First-principles data

compound & symmetry & case & method & remark & result \\
\hline
bare Co(0001) & - & band of the bend of NH bonded to C and two Co (the 3rd highest in wavenumber of 3 such; one mode per cell) at the reacting site after the step aniline → NHPh* + H* (aniline dissociates at a bond to H), 0.8 nm² cell & r2SCAN+rVV10 & not checked against measurements; the product may have lower forms & per-cell infrared absorption intensity for light polarized normal to the surface 5.0 km/mol \\
m-ZrO2 & - & Al–Ta complex (Al_Zr–Ta_Zr), charge 0, atom: O with 1 Al at 2.02 Å, 1 Ta at 2.05 Å and 1 Zr at 2.15 Å, 2.0 Å from the defect & DFT (r2SCAN) & - & ground-state q_Bader(O) -1.35 e; O Bader charge variation ΔQ with respect to the perfect lattice -0.05 e \\
m-HfO2 & - & Sn–Ta complex (Sn_Hf–Ta_Hf), μ_tot(q = 0) = 1 μB, μ_tot(q = -1) = 0 μB & hybrid DFT (HSE06) & one charge is never the lowest (negative U); the host also self-traps holes; such barriers missed their lab check, and real ones can be far lower & ΔEb for hole capture, q = -1 (classical, from potential energy curves along the configuration coordinate) 2.16 eV; Marcus barrier for hole capture in charge state -1 2.03 eV \\
uncovered (111) face of copper & - & O atom (bonded to C and Si; one of 2 alike) of intact adsorbed Si(OMe)4, adsorbed at a surface density of 1.14 × 10¹⁴ per cm² & r2SCAN ΔSCF on r2SCAN+rVV10 geometries & not checked against measurements & initial-state part of the O 1s shift (relative to O bonded to C and Si in gaseous Si(OMe)4, after adding the adsorbate-free surface's work function) 1.50 eV \\
H at the coincidence-site interface formed by Cu(111) and wurtzite-type AlN(000-1) with N termination & - & A = 0.72 nm² per solute, coincidence lattice of 13:9 surface meshes, azimuthal rotation 13.9°, AlN strained by -2.2% and -2.2% & DFT (r2SCAN) & not checked against measurements; an idealized interface, with no sites tried inside the AlN; the cell's two interfaces act on each other across the thin layer; the fracture surfaces are metastable; the conductor would break within itself first; includes a transfer of charge that parted faces wouldn't have & free surface segregation energy, bulk Cu interstitial site → AlN fracture surface (negative when surface-bound) -3.00 eV \\
ruthenium silicide RuSi & Pm-3m, No. 221 & Co diffusion via vacancies, substitutional on the Ru site, paired with V_Ru & optB86b-vdW on r2SCAN geometries & not checked against measurements; an upper bound; activation energies built on it missed their lab check & migration energy for three-dimensional diffusion 3.60 eV; highest saddle-point energy for solute jumps, relative to the most stable solute–vacancy pair 2.76 eV \\
a-InZnO (In:Zn = 1:5) & - & O atom (neighbours Zn at 1.97 Å (which has 4 O), Zn at 1.98 Å (4 O), Zn at 2.09 Å (4 O), In at 2.10 Å (6 O)), pristine, quenched model 6, 1 eV broadening, energies calibrated against the measured ZnO peak & r2SCAN with a full core hole & not checked against measurements; a learned potential made the glass & oxygen K-edge photoabsorption cross section at peak 1 of 4 0.90 Mb; absolute height of the 2nd of 4 peaks in the oxygen K-edge absorption spectrum 1.10 Mb; O K-edge NEXAFS cross section at the 3rd of 4 maxima 0.35 Mb; O K-edge NEXAFS peak height (absolute cross section, 4th of 4 peaks) 0.45 Mb \\
SiC & P63mc & N on Si's site at the Si core of the basal 90° Shockley partial, 4H polytype, Burgers vector 1/3⟨1-100⟩, line along ⟨11-20⟩, glide plane (0001), core structure: glide set, with the double-period reconstruction, one defect per 12.3 Å of line & DFT (r2SCAN) & not checked against measurements & core-site defect level (+1/0) above bulk Ev 0.80 eV; core-site defect level (0/-1) above bulk Ev 1.60 eV; charge transition level ε(+1/0) in the bulk, relative to the VBM 1.33 eV; charge transition level ε(0/-1) in the bulk, relative to the VBM 1.83 eV \\
bare Cu2O(111) & - & surface Cu atom (bonded to O, and to C of the adsorbate; 0.5 Å below the adsorbate-free surface's top heavy atom) beside intact adsorbed hexafluoroacetylacetone (enol), coverage 0.81 per nm² & PBEsol ΔSCF on r2SCAN+rVV10 geometries & its lab check passed, but had no case like this; another termination may be more stable; the surface is metastable, as it has a lower form; includes a rearrangement of the slab; its calibration, in a metal, may not carry over; at best metastable, as a reacted form is lower; less sure for a transition metal in a compound & Cu 2p3/2 core-level binding energy (CLBE, from the surface's pre-adsorption vacuum level, aligned to one measured peak) 937.82 eV \\
the gas-phase addition RuO4 + SiCl(CH3)3 → RuO3(Si(CH3)3(O))Cl & - & - & transition-state theory with Eckart tunneling on ωB97M-V//ωB97X-D3(BJ) & not checked against measurements; may be far slower at low pressure & log10 of the high-pressure-limit rate constant (cm³ molecule⁻¹ s⁻¹) at 100 °C -34.5; log10 of the high-pressure-limit rate constant (cm³ molecule⁻¹ s⁻¹) at 200 °C -30.3; log10 of the high-pressure-limit rate constant (cm³ molecule⁻¹ s⁻¹) at 300 °C -27.4; log10 of the high-pressure-limit rate constant (cm³ molecule⁻¹ s⁻¹) at 400 °C -25.4 \\
O vacancy with added 2 H near the interface of SiO2 on Si(001) (model 3) & - & a-SiO2 side of interface 1, d = 5.6 Å & HISS & one site in one model; shallow levels aren't counted; includes a wider rearrangement of the stack & stable defect charge state q from VBM to CBM of Si 0.00 e \\
abstraction CoH(PF3)4(g) + Cl(g) → Co(PF3)4(g) + HCl(g) & - & - & transition-state theory with Eckart tunneling on ωB97M-V//ωB97X-D3(BJ) (ωB97X-V for some structures) & not checked against measurements; in ωB97M-V at 300 °C it's limited by collisions, so only an upper bound; overstated, as the saddle lies below the reactants & log10 of the per-collision reaction probability at 100 °C in the high-pressure limit 0.0; log10 of the per-collision reaction probability at 200 °C in the high-pressure limit 0.0; log10 of the per-collision reaction probability at 300 °C in the high-pressure limit 0.0; log10 of the per-collision reaction probability at 400 °C in the high-pressure limit 0.0 \\